Simulation summary

When a (010) slab of Cd$_2$SiO$_4$ (cadmium orthosilicate) [Pbam, No. 55] (14.6 Å film) is calculated with PBEsol+D3, the electron affinity is 4.72 eV. We ran r2SCAN+D3(BJ)-ATM on W2MoSiGe5 [C2] and found that its mean atomic volume is 14.6 Å³/atom. We ran HSE06@PBE on GeSi$_2$N$_4$ [Pm, No. 6] and found that its computed bandgap is 5.20 eV. We ran r2SCAN on a (11-20) slab of AgAl [R-3m, No. 166] (8.7 Å film) and found that its D(E) averaged from about 0.2 eV below to about 0.2 eV above E$_F$ is 0.389 states/eV per atom. When a (110) slab of GaSb (gallium antimonide) (8.8 Å film) is calculated with HSE06, the computed bandgap is 1.08 eV. When bulk GaSb (sphalerite, F-43m) is measured, the band gap is 0.68 eV (298 K). We ran PBEsol on B-α cesium tin iodide and found that its E$_f$ is -1.12 eV atom⁻¹. We ran SevenNet-l3i5 (machine-learned potential) on the (010) surface of CoNiGeSi [Pmc21] (5.7 Å film) and found that its surface energy γ is 1.69 J m⁻². We ran PBE on Pd$_2$GeSi [Pmn2$_1$, No. 31] and found that its D(E) averaged from about 0.2 eV below to about 0.2 eV above E$_F$ is 0.243 states/eV per atom. When Fe3C2 [I4/mmm] is calculated with SevenNet-l3i5 (machine-learned potential) (remark: doubtful: it relaxed to a cell whose proportions differ from the given one's by over 8%), the elastic constant C$_{44}$ is 3.59 GPa. When a neutral vacancy on the Sn sublattice (V$_{\mathrm{Sn}}$) (next to 6 Te) in Sn$_2$GeSeTe$_2$ [P3m1, No. 156] (24-atom cell) is calculated with r2SCAN, the average displacement of first-nearest-neighbor atoms away from the defect site is -0.037 Å and the largest host-atom relaxation distance is 0.393 Å. When a Bi atom occupying a Pb lattice site (Bi$_{\mathrm{Pb}}$) (next to 6 Mg and 6 Pb) in MgPb$_2$ [P-6m2, No. 187] (1 in 16) is calculated with PBEsol, the energy of substitution is 0.00 eV. When neutral antisite Nb on the Ta sublattice (Nb$_{\mathrm{Ta}}$) in TaNbN [P31m, No. 157] (27-atom cell, from the pure elements) is calculated with r2SCAN (remark: doubtful: it includes the strain energy of another functional's geometry), the E$_f$ is -0.07 eV.